Calculated properties

compound  symmetry  system  functional  remark  result
non-crystalline In–Ga–Zn oxide with [In]:[Ga]:[Zn] = 1:4:1  -  O atom (bonded to 1 In and 2 Ga; 2.99 Å from the defect) at an O vacancy (charge 0; the missing O was bonded to 1 In, 1 Ga and 1 Zn; nearest metals Ga at 1.5 Å, In at 1.6 Å, Zn at 2.2 Å, Ga at 3.3 Å and Ga at 3.6 Å)  HSE06 on r2SCAN geometries  such values missed their lab check; a learned potential made the glass  oxygen-17 quadrupolar coupling C_Q 5.64 MHz
TaN  #187  cleavage fracture on a (10-10) plane decorated with Mn_Ta substitutional defects, WC-type structure, 2.95 Mn per nm² or 1 per 4 primitive cells of the plane, neutral cell, cut between atomic planes 1.70 Å apart, with N outermost on one side and Ta on the other  r2SCAN  not checked against measurements; r2SCAN probably overstates the clean faces' magnetism  change in unrelaxed cleavage energy per Mn atom with respect to the pristine crystal -2.42 eV; peak tensile stress in unrelaxed cleavage 50.7 GPa; relative change in peak traction with respect to the pure crystal -19.5 %
Ga-Zn-O in the amorphous phase (Ga:Zn at. ratio 1:2)  -  O atom (bonded to 3 Ga; 3.35 Å from the defect) at an O vacancy holding two H (charge +2; as one H on metal and a hydroxyl; the missing O was bonded to 1 Ga and 3 Zn; nearest metals Zn at 1.7 Å, Zn at 2.0 Å, Zn at 2.9 Å, Ga at 3.0 Å and Zn at 3.1 Å)  r2SCAN  such values missed their lab check; a learned potential made the glass; includes a lasting rearrangement of the glass  oxygen-17 quadrupolar coupling C_Q 6.02 MHz; quadrupolar asymmetry parameter ηQ 0.30
Ga-Zn-O in the amorphous phase (Ga:Zn at. ratio 1:1)  -  O atom (bonded to 1 Ga and 2 Zn; 3.98 Å from the defect) at an O vacancy (charge +2; the missing O was bonded to 2 Ga and 1 Zn; nearest metals Ga at 3.0 Å, Zn at 3.0 Å, Ga at 3.0 Å, Ga at 3.0 Å and Ga at 3.7 Å)  r2SCAN  such values missed their lab check; a learned potential made the glass; includes a lasting rearrangement of the glass  oxygen-17 quadrupolar coupling C_Q 4.58 MHz; quadrupolar asymmetry parameter ηQ 0.01
hydroxylated α-Al2O3(0001), with 15.3 bridging OH per nm²  -  Ga atom (in Cl3Ga; bonded to 3 Cl, and to O of the surface; one of 2 alike) of reacted Ga2Cl6 (split into 2 × Cl3Ga (on O)), coverage 0.73 per nm²  PBEsol ΔSCF on r2SCAN+rVV10 geometries  its lab check passed, but had no case like this; its calibration, in a metal, may not carry over; other products may be lower  binding energy Eb of the gallium 2p3/2 level with respect to the vacuum level of the surface without adsorbates (calibrated to one measured line) 1122.60 eV
monoclinic HfO2  #14  Ni in an interstitial position, net spin 0 μB at charge 0 and 1 μB at charge -1  HISS + one-dimensional multiphonon theory with HSE06 coupling  a lower electronic state was found; one charge is never the lowest (negative U); such values missed their lab check badly, and real capture can be far faster  σn(T = 300 K) for direct multiphonon capture of an electron at a defect of charge 0 1.4e-15 cm²
gas-phase ion-pair formation e⁻ + Pt(CO)2(NMe3) → Pt(CO)2⁻ + NMe3⁺ + e⁻  -  -  B2GP-PLYP-D3(BJ)//ωB97X-D3(BJ)  not checked against measurements  0 K thermochemical limit for the reaction 7.59 eV
the reaction Al(CH3)* → Al* + CH3* on Al/Rh-terminated RhAl(110) precovered with 5.9 P per nm²  -  1.01 nm² cell  optB88-vdW//rev-vdW-DF2  the same calculation in rev-vdW-DF2 missed its lab check on clean surfaces' barriers; the surface itself rearranges; the barrier may be too low, as DFT didn't follow the whole path  forward activation barrier from the adsorbed reactant 1.40 eV; reverse activation energy relative to the separately adsorbed products 1.23 eV; transition-state energy relative to that on the clean surface, both referenced to the gas phase -0.13 eV